Relaxed structures from a DFT study of Ti substituting for Ir at the Σ3 (112)[1-10] symmetric tilt grain boundary in CsCl-type IrAl

They can include metastable forms and reference structures, such as a clean host or a free molecule. Learned potentials proposed many of the starting structures, and made any amorphous part.

A slab (Al80Ir79Ti), relaxed in r2SCAN with the first 24 atoms held:
160
Lattice="8.4672 5.1851 0 -8.4672 5.1851 0 0 0 36.31" pbc="T T F"
Al -0.002 0.932 17.431
Ir -4.236 3.514 17.407
Ir -0.002 3.514 17.407
Ir 4.231 3.514 17.407
Al -4.236 6.117 17.431
Al -0.002 6.117 17.431
Al 4.231 6.117 17.431
Ir -0.002 8.699 17.407
Ir -2.119 1.817 18.763
Ir 2.114 1.817 18.763
Al -6.353 4.407 18.77
Al -2.119 4.407 18.77
Al 2.114 4.407 18.77
Al 6.348 4.407 18.77
Ir -2.119 7.002 18.763
Ir 2.114 7.002 18.763
Al -0.002 0.924 20.101
Ir -4.236 3.503 20.126
Ir -0.002 3.503 20.126
Ir 4.231 3.503 20.126
Al -4.236 6.109 20.101
Al -0.002 6.109 20.101
Al 4.231 6.109 20.101
Ir -0.002 8.688 20.126
Ti 4.228 2.655 5.424
Al -6.423 5.928 6.469
Al -2.059 5.925 6.468
Al 6.33 5.95 6.469
Al 2.12 5.951 6.47
Ir 2.192 3.332 6.581
Ir -2.119 3.364 6.636
Ir -2.204 8.515 6.58
Ir 2.108 8.55 6.636
Al -4.239 4.285 7.462
Al 0 4.307 7.462
Al -0.012 9.491 7.46
Al 4.228 4.365 7.602
Ir 0.003 1.678 7.681
Ir -4.24 6.826 7.687
Ir 4.227 6.85 7.689
Ir -0.02 6.866 7.683
Al -2.125 2.577 8.917
Al 2.101 2.567 8.925
Ir 2.098 5.16 8.948
Al -2.114 7.753 8.926
Al 2.112 7.762 8.916
Ir -6.337 5.178 8.954
Ir -2.145 5.179 8.956
Ir 6.358 5.16 8.95
Al 0 0.877 10.067
Ir 4.226 3.446 10.143
Ir -0.011 3.48 10.146
Al -4.239 6.034 10.14
Al -0.011 6.061 10.067
Al 4.229 6.058 10.075
Ir -0.001 8.665 10.147
Ir -4.24 3.473 10.154
Al -6.356 4.33 11.348
Al -2.121 4.33 11.348
Al 2.11 4.333 11.344
Al 6.346 4.333 11.345
Ir -2.12 1.738 11.367
Ir 2.107 1.738 11.375
Ir -2.12 6.923 11.375
Ir 2.109 6.922 11.367
Ir -0.005 0.03 12.581
Al -4.238 2.617 12.551
Al -0.009 2.623 12.551
Al 4.229 2.618 12.561
Ir -4.239 5.21 12.6
Ir -0.005 5.215 12.581
Ir 4.229 5.209 12.575
Al -0.001 7.807 12.551
Ir -2.121 3.487 13.801
Ir 2.112 3.487 13.795
Al -6.357 6.075 13.806
Al -2.119 6.075 13.806
Al 2.113 6.076 13.8
Al 6.346 6.076 13.8
Ir -2.12 8.672 13.795
Ir 2.113 8.671 13.8
Ir -0.004 1.769 14.997
Al -4.237 4.36 15.025
Al -0.005 4.362 15.017
Al 4.23 4.361 15.017
Ir -4.238 6.955 15.001
Ir -0.003 6.954 14.997
Ir 4.23 6.951 14.995
Al -0.003 9.547 15.017
Ir -6.354 5.231 16.25
Ir 2.114 5.23 16.246
Ir 6.348 5.23 16.246
Al -2.12 2.632 16.273
Al 2.114 2.633 16.271
Ir -2.119 5.232 16.251
Al -2.119 7.818 16.272
Al 2.114 7.817 16.272
Al -2.119 2.624 21.268
Al 2.115 2.624 21.27
Ir -6.352 5.224 21.28
Ir -2.121 5.225 21.278
Ir 2.114 5.225 21.28
Ir 6.348 5.225 21.28
Al -2.12 7.809 21.269
Al 2.114 7.81 21.268
Ir -0.001 1.751 22.532
Al -0.002 4.346 22.511
Al 4.23 4.349 22.513
Al -4.237 4.351 22.523
Ir -4.237 6.939 22.536
Ir -0.007 6.935 22.532
Ir 4.23 6.939 22.529
Al -0.004 9.531 22.511
Ir -2.118 3.478 23.723
Ir 2.116 3.482 23.729
Al -6.348 6.063 23.747
Al -2.126 6.063 23.747
Al 2.113 6.065 23.747
Al 6.347 6.066 23.747
Ir -2.125 8.667 23.729
Ir 2.11 8.662 23.724
Ir -0.008 5.181 24.939
Ir 4.229 5.183 24.948
Ir -0.002 10.366 24.94
Al -4.237 2.598 24.958
Al 0.005 2.59 24.964
Al 4.229 2.598 24.982
Ir -4.238 5.188 24.955
Al -0.011 7.775 24.964
Ir -2.12 1.731 26.163
Ir 2.127 1.729 26.157
Al -6.349 4.322 26.227
Al -2.125 4.322 26.226
Al 2.124 4.321 26.237
Al 6.336 4.32 26.237
Ir -2.136 6.914 26.157
Ir 2.113 6.916 26.162
Ir -4.238 3.439 27.328
Ir 0.001 3.43 27.337
Ir -0.01 8.615 27.337
Al -0.009 0.835 27.369
Ir 4.229 3.389 27.425
Al 0.002 6.02 27.368
Al 4.229 6.04 27.395
Al -4.236 6.054 27.564
Ir -6.339 5.12 28.611
Ir -2.132 5.121 28.611
Ir 2.106 5.075 28.649
Ir 6.355 5.072 28.647
Al 2.135 2.508 28.737
Al -2.144 7.691 28.737
Al -2.101 2.555 28.797
Al 2.097 7.741 28.799
Ir 0.02 1.62 29.637
Ir -0.024 6.805 29.636
Al -4.235 4.309 29.721
Al 4.23 4.471 29.73
Ir 4.232 6.93 29.663
Al -0.015 4.208 29.814
Al 0.009 9.393 29.812

A slab (Al80Ir79Ti), relaxed in r2SCAN with the first 24 atoms held:
160
Lattice="8.4672 5.1851 0 -8.4672 5.1851 0 0 0 36.31" pbc="T T F"
Al -0.002 0.932 17.431
Ir -4.236 3.514 17.407
Ir -0.002 3.514 17.407
Ir 4.231 3.514 17.407
Al -4.236 6.117 17.431
Al -0.002 6.117 17.431
Al 4.231 6.117 17.431
Ir -0.002 8.699 17.407
Ir -2.119 1.817 18.763
Ir 2.114 1.817 18.763
Al -6.353 4.407 18.77
Al -2.119 4.407 18.77
Al 2.114 4.407 18.77
Al 6.348 4.407 18.77
Ir -2.119 7.002 18.763
Ir 2.114 7.002 18.763
Al -0.002 0.924 20.101
Ir -4.236 3.503 20.126
Ir -0.002 3.503 20.126
Ir 4.231 3.503 20.126
Al -4.236 6.109 20.101
Al -0.002 6.109 20.101
Al 4.231 6.109 20.101
Ir -0.002 8.688 20.126
Al 1.794 5.861 6.321
Al 6.667 5.86 6.322
Al -6.318 6.01 6.519
Al -2.158 6.004 6.519
Ir 2.101 3.409 6.648
Ir -2.112 8.592 6.648
Ir -2.217 3.175 6.664
Ir 2.207 8.361 6.662
Ti 4.233 6.989 7.276
Al -4.24 4.434 7.481
Al -0.032 4.243 7.574
Al 4.228 4.198 7.609
Al 0.023 9.428 7.576
Ir 0.035 1.653 7.683
Ir -0.044 6.837 7.684
Ir -4.237 6.851 7.712
Al 2.119 2.593 8.936
Ir -6.371 5.161 8.944
Ir -2.105 5.159 8.945
Ir 2.147 5.219 8.928
Ir 6.308 5.219 8.928
Al -2.127 7.779 8.936
Al -2.094 2.574 8.969
Al 2.088 7.76 8.967
Al 4.229 6.082 10.045
Al -0.01 0.867 10.08
Ir -4.238 3.45 10.108
Al -4.237 6.055 10.087
Al 0.002 6.052 10.081
Ir 0.003 3.47 10.16
Ir 4.229 3.492 10.162
Ir -0.013 8.655 10.159
Al -6.347 4.335 11.346
Al -2.128 4.335 11.347
Al 2.114 4.345 11.337
Al 6.345 4.344 11.337
Ir -2.122 1.737 11.382
Ir 2.115 1.741 11.369
Ir -2.124 6.925 11.369
Ir 2.114 6.924 11.381
Al -4.237 2.623 12.546
Ir -0.003 0.029 12.583
Al -0.002 2.618 12.561
Al 4.23 2.623 12.561
Ir -4.238 5.212 12.576
Ir -0.005 5.214 12.583
Ir 4.229 5.216 12.585
Al -0.005 7.803 12.561
Ir -2.121 3.488 13.796
Ir 2.111 3.488 13.797
Al -6.353 6.078 13.803
Al -2.121 6.078 13.803
Al 2.115 6.075 13.807
Al 6.345 6.074 13.807
Ir -2.118 8.673 13.796
Ir 2.114 8.673 13.796
Ir -0.004 1.769 14.998
Al -4.237 4.363 15.018
Al -0.003 4.362 15.019
Al 4.23 4.364 15.017
Ir -4.237 6.954 14.996
Ir -0.003 6.954 14.998
Ir 4.23 6.957 14.997
Al -0.003 9.547 15.019
Ir -6.353 5.231 16.246
Ir -2.119 5.231 16.247
Ir 2.114 5.232 16.249
Ir 6.348 5.232 16.249
Al -2.12 2.633 16.273
Al 2.114 2.634 16.272
Al -2.119 7.819 16.272
Al 2.115 7.818 16.272
Al -2.119 2.627 21.269
Al 2.114 2.627 21.269
Ir -6.353 5.228 21.278
Ir -2.119 5.228 21.278
Ir 2.114 5.228 21.278
Ir 6.348 5.228 21.278
Al -2.119 7.812 21.269
Al 2.114 7.812 21.269
Ir -0.004 1.754 22.534
Al -4.237 4.35 22.512
Al -0.003 4.35 22.512
Al 4.23 4.35 22.512
Ir -4.237 6.939 22.534
Ir -0.003 6.939 22.534
Ir 4.23 6.939 22.534
Al -0.004 9.535 22.512
Ir -2.121 3.487 23.723
Ir 2.112 3.487 23.723
Al -6.354 6.07 23.748
Al -2.12 6.07 23.748
Al 2.114 6.07 23.748
Al 6.347 6.07 23.748
Ir -2.121 8.672 23.723
Ir 2.112 8.672 23.723
Ir -0.004 0.002 24.944
Ir -4.238 5.187 24.944
Ir -0.004 5.187 24.944
Ir 4.229 5.187 24.944
Al -4.237 2.6 24.966
Al -0.003 2.6 24.966
Al 4.23 2.6 24.966
Al -0.003 7.785 24.966
Ir -2.121 1.741 26.157
Ir 2.113 1.741 26.157
Al -6.354 4.329 26.24
Al -2.12 4.329 26.24
Al 2.113 4.329 26.24
Al 6.347 4.329 26.24
Ir -2.121 6.926 26.157
Ir 2.113 6.927 26.157
Al -0.003 0.839 27.388
Ir -4.237 3.436 27.351
Ir -0.004 3.436 27.351
Ir 4.23 3.436 27.35
Al -4.236 6.024 27.388
Al -0.003 6.024 27.388
Al 4.231 6.024 27.388
Ir -0.004 8.621 27.351
Ir -6.35 5.107 28.639
Ir -2.116 5.107 28.639
Ir 2.117 5.107 28.639
Ir 6.351 5.107 28.639
Al -2.119 2.564 28.804
Al 2.115 2.564 28.804
Al -2.119 7.749 28.804
Al 2.115 7.749 28.804
Ir -0.001 1.634 29.659
Ir -4.234 6.819 29.659
Ir -0.001 6.819 29.659
Ir 4.233 6.819 29.659
Al -4.233 4.23 29.812
Al 0.001 4.23 29.812
Al 4.234 4.23 29.812
Al 0.001 9.415 29.812
